According to SevenNet-0 (machine-learned potential), zincblende SiGe has an energy relative to the R-3m phase of 1.64 meV atom⁻¹.
At the LDA level, PdNi3Ge4 (Pm) shows a density of states within about 0.2 eV of the Fermi energy of 0.279 states/eV per atom.
At the PBEsol level, ScBiFe2O6 (R3) shows a max. atomic spin moment m_s of 3.632 Bohr magnetons.
According to GW (G₀W₀@PBE), cubic aluminium phosphide (+2.4% biaxial strain in the (110) plane, other dimensions held) has a theoretical minimum direct band gap of 3.378 eV. When unstrained AlP (cubic, F-43m) is measured, the smallest direct gap is 3.6 eV (4.2 K, at Γ point).
According to SCAN, YScN2 (Fd-3m) (remark: doubtful: it includes the strain energy of another functional's geometry) has an energy relative to the ordered P4/mmm structure of -36.73 meV atom⁻¹.
At the rev-vdW-DF2 level, SnGeO2 (Pmn2_1) shows a theoretical E_g of 1.43 eV.
According to PBE, Ba4CaZr5O15 (Cmmm) has a mean atomic volume of 14.9 Å³ per atom.
According to PBE0@PBE, Ge4S3Se (Imm2) has a theoretical E_g of 1.35 eV.
At the PBE+D3(BJ) level, GaSb3SeTe5 (Pm) (on the lattice of InSb3SeTe5) (remark: doubtful: the cells may differ in a second way, such as a distortion that only some of them made, so their differences needn't come from the stated change) shows an average nearest-neighbor distance ⟨d_NN⟩ of 2.889 Å and a mean bond length between the Ga site and its 6 nearest neighbours of 2.959 Å.
According to PBE, Ga2Al2SbAs3 (Cm) (+2.25% biaxial strain in the (010) plane) has a total energy per atom referenced to zero strain of 9.761 meV atom⁻¹ and a direction-averaged in-plane stress σ_ip (positive for tension) of 2.747 GPa.
According to HSE06@PBE, InGa2Al3N6 (P3m1) has a theoretical E_g of 2.34 eV.
At the r2SCAN+rVV10 level, ZrPCl (P3m1) (-1.2% biaxial strain in the (0001) plane) shows a total energy per atom referenced to zero strain of 2.971 meV atom⁻¹ and a direction-averaged in-plane stress σ_ip (positive for tension) of -1.603 GPa.
According to r2SCAN, Ag2InSn (Cmmm) (-1% biaxial strain in the (010) plane) has an average v_F of 11.96 10⁵ m/s, a total energy per atom referenced to zero strain of 1.544 meV atom⁻¹ and a direction-averaged in-plane stress σ_ip (positive for tension) of -1.196 GPa.
At the r2SCAN level, Sr2Pd2In (C2/c) (-0.8% uniaxial strain along [001]) shows a longest Sr bond length in the first coordination shell of 3.884 Å.
At the rev-vdW-DF2 level, CrFeCl4 (Cm) (on the lattice of CrFeBr4) shows a total magnetic moment per atom of 1.32 Bohr magnetons per atom.
According to r2SCAN, MgPb4S3Se2 (Cm) has a directionally averaged hole effective mass (harmonic mean) of 0.232 m_0.